a-In–Ga–Zn–O with cation ratio In:Ga:Zn = 4:1:1, O atom (bonded to 3 In and 1 Ga; 2.68 Å from the defect) at an O vacancy holding one H (charge +1; as H on metal; the missing O was bonded to 4 In; nearest metals In at 2.0 Å, In at 2.1 Å, In at 2.2 Å, In at 2.8 Å and In at 3.7 Å); LAK on r2SCAN geometries (remark: such values missed their lab check; a learned potential made the glass); quadrupole coupling C_Q of ¹⁷O 1.95 MHz
amorphous In-Ga mixed oxide with a molar In-to-Ga ratio of 1:5, O atom (bonded to 1 In and 2 Ga at 1.83 to 2.12 Å), defect-free, melt-quenched sample 1; DFT-r2SCAN (remark: such values missed their lab check; a learned potential made the glass); quadrupole coupling C_Q of ¹⁷O 5.46 MHz; field-gradient asymmetry η 0.44
amorphous In-Ga-Zn oxide (In:Ga:Zn = 4:2:3), O atom (neighbours Ga at 1.87 Å (which has 4 O), Zn at 2.04 Å (4 O), In at 2.19 Å (6 O), In at 2.23 Å (6 O); 2.38 Å from the defect) at interstitial H (charge -1; as H on metal; nearest metals In at 1.8 Å, Zn at 1.8 Å, Ga at 2.8 Å, In at 2.9 Å and Zn at 3.0 Å); DFT-r2SCAN (remark: such values missed their lab check; a learned potential made the glass; usually not the lowest form at this charge); quadrupole coupling C_Q of ¹⁷O -1.75 MHz; field-gradient asymmetry η 0.45
amorphous form of InGaZnO₄, O atom (bonded to 2 Ga; to 1 In and 2 Ga without the defect; 1.56 Å from the defect) at interstitial H (charge -1; as a hydroxyl; nearest metals Ga at 2.4 Å, Ga at 2.5 Å, Ga at 2.7 Å, In at 2.8 Å and Ga at 2.9 Å); LAK on r2SCAN geometries (remark: such values missed their lab check; a learned potential made the glass; it may ionize in a larger cell; metals trap two of the electrons, and in HSE06 such forms are almost never as stable as charge +1); quadrupole coupling C_Q of ¹⁷O -3.45 MHz
amorphous In-Ga-Zn oxide (In:Ga:Zn = 2:1:3), O atom (bonded to 2 In and 1 Ga; 1.95 Å from the defect) at interstitial H (charge +1; as a hydroxyl; nearest metals Zn at 2.5 Å, Zn at 2.5 Å, In at 2.7 Å, Zn at 2.7 Å and In at 3.0 Å); DFT-r2SCAN (remark: such values missed their lab check; a learned potential made the glass); quadrupole coupling C_Q of ¹⁷O 4.55 MHz; field-gradient asymmetry η 0.28
amorphous In-Zn mixed oxide with a molar In-to-Zn ratio of 2:1, O atom (bonded to 2 In and 2 Zn; to 2 In and 1 Zn without the defect; 3.91 Å from the defect) at interstitial H (charge +1; as a hydroxyl; nearest metals Zn at 2.4 Å, In at 2.7 Å, In at 2.7 Å, Zn at 2.8 Å and In at 2.9 Å); LAK on r2SCAN geometries (remark: such values missed their lab check; a learned potential made the glass; includes a lasting rearrangement of the glass; the sign means little, as η is near 1); quadrupole coupling C_Q of ¹⁷O 1.50 MHz
amorphous Ga-Zn mixed oxide with a molar Ga-to-Zn ratio of 5:1, O atom (bonded to 3 Ga and 1 Zn; 3.78 Å from the defect) at interstitial H (charge +1; as a hydroxyl; nearest metals Ga at 2.4 Å, Ga at 2.6 Å, Ga at 2.6 Å, Ga at 2.8 Å and Ga at 3.4 Å); LAK on r2SCAN geometries (remark: such values missed their lab check; a learned potential made the glass; includes a lasting rearrangement of the glass); quadrupole coupling C_Q of ¹⁷O -1.61 MHz
a-In–Ga–Zn–O with cation ratio In:Ga:Zn = 2:1:2, O atom (bonded to 1 In and 2 Zn; to 2 In and 2 Zn without the defect; 3.64 Å from the defect) at interstitial H (charge +1; as a hydroxyl; nearest metals In at 2.6 Å, In at 2.7 Å, Zn at 2.7 Å, Zn at 2.8 Å and Zn at 3.0 Å); DFT-r2SCAN (remark: such values missed their lab check; a learned potential made the glass; the sign means little, as η is near 1); quadrupole coupling C_Q of ¹⁷O -4.53 MHz; field-gradient asymmetry η 0.95
a-In–Ga–Zn–O with cation ratio In:Ga:Zn = 5:1:6, O atom (bonded to 2 In and 1 Zn; 3.42 Å from the defect) at interstitial H (charge +1; as a hydroxyl; nearest metals Zn at 2.4 Å, Zn at 2.5 Å, In at 2.5 Å, Zn at 2.5 Å and Ga at 2.6 Å); DFT-r2SCAN (remark: such values missed their lab check; a learned potential made the glass); quadrupole coupling C_Q of ¹⁷O 4.21 MHz; field-gradient asymmetry η 0.70
amorphous In-Ga-Zn oxide (In:Ga:Zn = 3:1:2), O atom (bonded to 2 In and 2 Zn at 1.93 to 2.35 Å), defect-free, quenched sample 6; DFT-r2SCAN (remark: such values missed their lab check; a learned potential made the glass); quadrupole coupling C_Q of ¹⁷O -1.67 MHz; field-gradient asymmetry η 0.57
amorphous Ga-Zn mixed oxide with a molar Ga-to-Zn ratio of 1:1, O atom (bonded to 3 Ga at 1.85 to 1.89 Å) (the lower in coupling of 2 such), defect-free, melt-quenched sample 1; LAK on r2SCAN geometries (remark: such values missed their lab check; a learned potential made the glass); quadrupole coupling C_Q of ¹⁷O 3.78 MHz
amorphous form of Ga₂O₃, O atom (bonded to 3 Ga; 3.48 Å from the defect) at an O vacancy holding one H (charge +1; as H on metal; the missing O was bonded to 3 Ga; nearest metals Ga at 1.7 Å, Ga at 1.9 Å, Ga at 2.5 Å, Ga at 3.1 Å and Ga at 3.5 Å); HSE06 on r2SCAN geometries (remark: such values missed their lab check; a learned potential made the glass); quadrupole coupling C_Q of ¹⁷O 6.09 MHz
amorphous In-Ga mixed oxide with a molar In-to-Ga ratio of 1:1, O atom (bonded to 2 In and 1 Ga at 1.81 to 2.21 Å), defect-free, melt-quenched sample 2; HSE06 on r2SCAN geometries (remark: such values missed their lab check; a learned potential made the glass); quadrupole coupling C_Q of ¹⁷O 4.53 MHz
amorphous form of In₂O₃, O atom (bonded to 4 In at 2.16 to 2.30 Å), defect-free, melt-quenched sample 2; r2SCAN with semicore states (remark: such values missed their lab check; a learned potential made the glass); quadrupole coupling C_Q of ¹⁷O -2.15 MHz
amorphous In-Ga mixed oxide with a molar In-to-Ga ratio of 2:1, O atom (bonded to 4 In; 3.26 Å from the defect) (the lower in coupling of 2 such) at interstitial H (charge +1; as a hydroxyl; nearest metals In at 2.4 Å, In at 2.6 Å, In at 2.7 Å, In at 2.7 Å and Ga at 2.9 Å); HSE06 on r2SCAN geometries (remark: such values missed their lab check; a learned potential made the glass); quadrupole coupling C_Q of ¹⁷O -2.30 MHz
amorphous In-Ga-Zn oxide (In:Ga:Zn = 1:4:1), O atom (bonded to 1 In, 1 Ga and 2 Zn at 1.84 to 2.17 Å), defect-free, quenched sample 1; DFT-r2SCAN (remark: such values missed their lab check; a learned potential made the glass); quadrupole coupling C_Q of ¹⁷O -3.23 MHz; field-gradient asymmetry η 0.57
a-In–Ga–Zn–O with cation ratio In:Ga:Zn = 2:1:1, O atom (bonded to 2 In and 1 Ga; 3.38 Å from the defect) at interstitial H (charge +1; as a hydroxyl; nearest metals In at 2.6 Å, In at 2.8 Å, In at 2.8 Å, In at 3.0 Å and Ga at 3.1 Å); HSE06 on r2SCAN geometries (remark: such values missed their lab check; a learned potential made the glass); quadrupole coupling C_Q of ¹⁷O 5.93 MHz
amorphous In-Zn mixed oxide with a molar In-to-Zn ratio of 5:1, O atom (bonded to 3 In and 1 Zn; 2.79 Å from the defect) at an O vacancy holding two H (charge 0; as two H on metals; the missing O was bonded to 4 In and 1 Zn; nearest metals Zn at 1.7 Å, In at 2.4 Å, In at 2.6 Å, In at 2.7 Å and In at 2.7 Å); DFT-r2SCAN (remark: such values missed their lab check; a learned potential made the glass); quadrupole coupling C_Q of ¹⁷O -1.93 MHz; field-gradient asymmetry η 0.44
a-In–Ga–Zn–O with cation ratio In:Ga:Zn = 1:3:2, O atom (bonded to 2 Ga and 1 Zn at 1.92 to 2.00 Å), defect-free, melt-quenched sample 2; LAK on r2SCAN geometries (remark: such values missed their lab check; a learned potential made the glass); quadrupole coupling C_Q of ¹⁷O 3.61 MHz
a-In–Ga–Zn–O with cation ratio In:Ga:Zn = 1:1:2, O atom (bonded to 2 In, 1 Ga and 1 Zn; 2.96 Å from the defect) at an O vacancy holding one H (charge +1; as H on metal; the missing O was bonded to 1 Ga and 2 Zn; nearest metals Zn at 1.7 Å, Zn at 1.8 Å, Ga at 2.6 Å, Zn at 3.1 Å and Ga at 3.2 Å); HSE06 on r2SCAN geometries (remark: such values missed their lab check; a learned potential made the glass); quadrupole coupling C_Q of ¹⁷O 4.60 MHz
amorphous In-Ga-Zn oxide (In:Ga:Zn = 2:3:1), O atom (bonded to 2 In and 2 Ga at 1.84 to 2.53 Å), defect-free, quenched sample 1; r2SCAN with semicore states (remark: such values missed their lab check; a learned potential made the glass); quadrupole coupling C_Q of ¹⁷O 3.89 MHz
amorphous In-Ga mixed oxide with a molar In-to-Ga ratio of 3:1, O atom (bonded to 4 In at 2.12 to 2.28 Å), defect-free, melt-quenched sample 3; r2SCAN with semicore states (remark: such values missed their lab check; a learned potential made the glass); quadrupole coupling C_Q of ¹⁷O -1.95 MHz
amorphous In-Zn mixed oxide with a molar In-to-Zn ratio of 1:2, O atom (bonded to 2 In and 2 Zn; 3.97 Å from the defect) at an O vacancy holding one H (charge -1; as H on metal; the missing O was bonded to 1 In and 3 Zn; nearest metals In at 1.9 Å, Zn at 1.9 Å, Zn at 2.3 Å, Zn at 2.4 Å and Zn at 3.6 Å); LAK on r2SCAN geometries (remark: such values missed their lab check; a learned potential made the glass; it may ionize in a larger cell; metals trap two of the electrons, and in HSE06 such forms are almost never as stable as charge +1); quadrupole coupling C_Q of ¹⁷O 3.57 MHz
amorphous In-Zn mixed oxide with a molar In-to-Zn ratio of 1:1, O atom (bonded to 2 In and 1 Zn; 2.40 Å from the defect) at interstitial H (charge -1; as H on metal; nearest metals In at 2.0 Å, In at 2.0 Å, Zn at 2.8 Å, In at 2.9 Å and In at 3.8 Å); DFT-r2SCAN (remark: such values missed their lab check; a learned potential made the glass; usually not the lowest form at this charge); quadrupole coupling C_Q of ¹⁷O 6.44 MHz; field-gradient asymmetry η 0.47